Simulation summary

Kr in Fm-3m, #225 by HSE06+BSE => binding energy Eb of the lowest-energy direct exciton 2.006 eV, lowest optically allowed excitonic transition energy 6.645 eV, n(589 nm) with excitonic effects 1.480 [measured: Kr (solid, Fm-3m): exciton binding energy = 1.53 eV (depends on the exciton model applied), refractive index = 1.367 (at 589 nm, 67 K)]